Simulation summary

AuPd3 (space group I4/mmm, tetragonal) by r²SCAN => electrons per atom (filled shells, Pd 4d) 9.3, band centre from the Fermi level (filled shells, Pd 4d) -2.26 eV, electrons per atom (filled shells, Au 5d) 9.7, band centre from the Fermi level (filled shells, Au 5d) -3.93 eV
CsAlH5As3O12 (space group Cc) by r²SCAN => electrons per atom (filled shells, As 4s) 0.6, band centre from the valence band top (filled shells, As 4s) -8.94 eV, electrons per atom (filled shells, As 4p) 1.2, band centre from the valence band top (filled shells, As 4p) -4.84 eV, electrons per atom (filled shells, O 2p) 5.0, band centre from the valence band top (filled shells, O 2p) -2.60 eV
PdFeKO4 (space group P2/m, monoclinic) by r2SCAN+U => electrons per atom (filled shells, O 2p) 5.0, band centre from the valence band top (filled shells, O 2p) -3.16 eV
C17H11BCl2F2N2O2 (space group P-1, triclinic) by r2SCAN+rVV10 => electrons per atom (filled shells, C 2p) 2.7, band centre from the valence band top (filled shells, C 2p) -5.23 eV, electrons per atom (filled shells, H 1s) 0.7, band centre from the valence band top (filled shells, H 1s) -6.21 eV, electrons per atom (filled shells, B 2p) 1.1, band centre from the valence band top (filled shells, B 2p) -7.01 eV
Mg2TiO4 (space group C2) by r²SCAN => electrons per atom (filled shells, Ti 3d) 1.9, band centre from the valence band top (filled shells, Ti 3d) -2.81 eV, electrons per atom (filled shells, O 2p) 5.2, band centre from the valence band top (filled shells, O 2p) -1.82 eV
Mn2Al3 (space group P-1) by r²SCAN => electrons per atom (filled shells, Mn 3d) 5.8, band centre from the Fermi level (filled shells, Mn 3d) -2.55 eV, electrons per atom (filled shells, Al 3p) 2.4, band centre from the Fermi level (filled shells, Al 3p) -3.97 eV
TiMnSr2O6 (space group P4/mmm, tetragonal) by r2SCAN+U => electrons per atom (filled shells, Mn 3d) 4.8, band centre from the valence band top (filled shells, Mn 3d) -4.18 eV, electrons per atom (filled shells, Ti 3d) 2.0, band centre from the valence band top (filled shells, Ti 3d) -3.50 eV, electrons per atom (filled shells, O 2p) 5.1, band centre from the valence band top (filled shells, O 2p) -2.39 eV
C3H9ClN2O2 (space group P21, monoclinic) by r2SCAN+rVV10 => electrons per atom (filled shells, C 2p) 2.5, band centre from the valence band top (filled shells, C 2p) -5.14 eV, electrons per atom (filled shells, H 1s) 0.5, band centre from the valence band top (filled shells, H 1s) -6.01 eV, electrons per atom (filled shells, O 2p) 4.7, band centre from the valence band top (filled shells, O 2p) -2.72 eV
ZnRhNi2 (space group I4/mmm, tetragonal) by r²SCAN => electrons per atom (filled shells, Ni 3d) 8.9, band centre from the Fermi level (filled shells, Ni 3d) -1.93 eV, electrons per atom (filled shells, Rh 4d) 8.6, band centre from the Fermi level (filled shells, Rh 4d) -2.78 eV, electrons per atom (filled shells, Zn 3d) 10, band centre from the Fermi level (filled shells, Zn 3d) -7.33 eV
Zr12Al3Sb (space group Pmmm) by r²SCAN => electrons per atom (filled shells, Sb 5p) 3.6, band centre from the Fermi level (filled shells, Sb 5p) -3.89 eV
Sb16Se21S3 (space group P-1, triclinic) by r2SCAN+rVV10 => electrons per atom (filled shells, Sb 5s) 1.9, band centre from the valence band top (filled shells, Sb 5s) -8.31 eV, electrons per atom (filled shells, Sb 5p) 2.5, electrons per atom (filled shells, Se 4p) 4.5, band centre from the valence band top (filled shells, Se 4p) -2.47 eV, electrons per atom (filled shells, S 3p) 4.6
RhNiMg4La2 (space group Amm2, orthorhombic) by r²SCAN => electrons per atom (filled shells, Rh 4d) 8.7, band centre from the Fermi level (filled shells, Rh 4d) -2.26 eV
SnKO2 (space group P-1, triclinic) by r²SCAN => electrons per atom (filled shells, O 2p) 5.1, band centre from the valence band top (filled shells, O 2p) -2.42 eV
Sr3Zn3Ga8 (space group Immm) by r²SCAN => electrons per atom (filled shells, Zn 3d) 10, band centre from the Fermi level (filled shells, Zn 3d) -7.60 eV, electrons per atom (filled shells, Ga 4s) 1.2, band centre from the Fermi level (filled shells, Ga 4s) -6.42 eV, electrons per atom (filled shells, Ga 4p) 2.5, band centre from the Fermi level (filled shells, Ga 4p) -3.03 eV
Sn2Pt2ZrSc (space group R3m, rhombohedral) by r²SCAN => electrons per atom (filled shells, Sc 3d) 1.7, band centre from the Fermi level (filled shells, Sc 3d) -1.91 eV, electrons per atom (filled shells, Zr 4d) 2.9, band centre from the Fermi level (filled shells, Zr 4d) -2.13 eV, electrons per atom (filled shells, Pt 5d) 8.9, band centre from the Fermi level (filled shells, Pt 5d) -3.55 eV
In2Mg6Sr (space group P4/mmm, tetragonal) by r²SCAN => electrons per atom (filled shells, In 5s) 1.5, band centre from the Fermi level (filled shells, In 5s) -5.59 eV, electrons per atom (filled shells, In 5p) 3.4, band centre from the Fermi level (filled shells, In 5p) -1.88 eV
RbLa2NbO6 (space group C2/m) by r²SCAN => electrons per atom (filled shells, Rb 4p) 5.9, band centre from the valence band top (filled shells, Rb 4p) -9.21 eV, electrons per atom (filled shells, La 5d) 1.1, band centre from the valence band top (filled shells, La 5d) -2.00 eV, electrons per atom (filled shells, La 4f) 0.2, band centre from the valence band top (filled shells, La 4f) -0.97 eV
CuTiSc2 (space group P4/mmm, tetragonal) by r²SCAN => electrons per atom (filled shells, Sc 3d) 1.9, band centre from the Fermi level (filled shells, Sc 3d) -1.31 eV, electrons per atom (filled shells, Ti 3d) 2.9, band centre from the Fermi level (filled shells, Ti 3d) -0.76 eV, electrons per atom (filled shells, Cu 3d) 9.7, band centre from the Fermi level (filled shells, Cu 3d) -3.31 eV
CuYSrSe3 (space group Pnma, orthorhombic) by r²SCAN => electrons per atom (filled shells, Y 4d) 1.9, electrons per atom (filled shells, Cu 3d) 9.8, band centre from the valence band top (filled shells, Cu 3d) -1.86 eV, electrons per atom (filled shells, Se 4p) 5.0, band centre from the valence band top (filled shells, Se 4p) -2.79 eV
Al3W2V4C3 (space group C2/c, monoclinic) by r²SCAN => electrons per atom (filled shells, V 3d) 3.9, band centre from the Fermi level (filled shells, V 3d) -2.71 eV, electrons per atom (filled shells, W 5d) 4.9, band centre from the Fermi level (filled shells, W 5d) -3.86 eV, electrons per atom (filled shells, Al 3p) 2.3, band centre from the Fermi level (filled shells, Al 3p) -3.77 eV
RbCs5F6 (space group C2/m, monoclinic) by r²SCAN => electrons per atom (filled shells, Cs 5p) 5.9, band centre from the valence band top (filled shells, Cs 5p) -5.40 eV, electrons per atom (filled shells, Rb 4p) 6.0, band centre from the valence band top (filled shells, Rb 4p) -7.77 eV, electrons per atom (filled shells, F 2p) 5.9, band centre from the valence band top (filled shells, F 2p) -0.49 eV
Ga4CoLa (space group Cmcm, orthorhombic) by r²SCAN => electrons per atom (filled shells, La 5d) 2.4, band centre from the Fermi level (filled shells, La 5d) -2.60 eV, electrons per atom (filled shells, La 4f) 0.2, band centre from the Fermi level (filled shells, La 4f) -1.58 eV, electrons per atom (filled shells, Co 3d) 8.0, band centre from the Fermi level (filled shells, Co 3d) -1.47 eV
AlCuPt2 (space group P4/mmm, tetragonal) by r²SCAN => electrons per atom (filled shells, Pt 5d) 9.1, band centre from the Fermi level (filled shells, Pt 5d) -3.77 eV, electrons per atom (filled shells, Cu 3d) 9.7, band centre from the Fermi level (filled shells, Cu 3d) -2.78 eV, electrons per atom (filled shells, Al 3p) 2.2, band centre from the Fermi level (filled shells, Al 3p) -5.09 eV
MnCs4Sb2Br12 (space group R-3m, rhombohedral) by r2SCAN+U+rVV10 => electrons per atom (filled shells, Sb 5p) 2.2, electrons per atom (filled shells, Br 4p) 5.5, band centre from the valence band top (filled shells, Br 4p) -2.27 eV
Cr5Ge3C (space group P63/mcm, hexagonal) by r²SCAN => electrons per atom (filled shells, C 2p) 3.2, band centre from the Fermi level (filled shells, C 2p) -4.55 eV
Ca2LaCo4Ga2 (space group C2/m) by r²SCAN => electrons per atom (filled shells, Ga 4s) 1.4, band centre from the Fermi level (filled shells, Ga 4s) -6.80 eV, electrons per atom (filled shells, Ga 4p) 2.8, band centre from the Fermi level (filled shells, Ga 4p) -2.48 eV
ScTaCoRu (space group F-43m) by r²SCAN => electrons per atom (filled shells, Ru 4d) 7.4, band centre from the Fermi level (filled shells, Ru 4d) -2.96 eV
PaGdBa2O6 (space group Fm-3m, cubic) by r²SCAN => electrons per atom (filled shells, Ba 5p) 5.9, band centre from the valence band top (filled shells, Ba 5p) -12.02 eV, electrons per atom (filled shells, Gd 5d) 1.3, band centre from the valence band top (filled shells, Gd 5d) -2.64 eV, electrons per atom (filled shells, Gd 4f) 7.1, band centre from the valence band top (filled shells, Gd 4f) -1.87 eV
Al5Ag5Ca2 (space group Pmmm, orthorhombic) by r²SCAN => electrons per atom (filled shells, Ag 4d) 9.8, band centre from the Fermi level (filled shells, Ag 4d) -5.58 eV, electrons per atom (filled shells, Al 3p) 2.7, band centre from the Fermi level (filled shells, Al 3p) -3.08 eV
La2Pd (space group Pnma) by r²SCAN => electrons per atom (filled shells, La 5d) 2.2, band centre from the Fermi level (filled shells, La 5d) -1.49 eV, electrons per atom (filled shells, La 4f) 0.1, band centre from the Fermi level (filled shells, La 4f) -1.69 eV, electrons per atom (filled shells, Pd 4d) 9.1, band centre from the Fermi level (filled shells, Pd 4d) -3.41 eV
Rb8PaO6 (space group R-3) by r2SCAN+rVV10 => electrons per atom (filled shells, O 2p) 5.1, band centre from the Fermi level (filled shells, O 2p) -1.84 eV
MnCsICl2 (space group R-3m, rhombohedral) by r2SCAN+U+rVV10 => electrons per atom (filled shells, Cl 3p) 5.7, band centre from the valence band top (filled shells, Cl 3p) -2.92 eV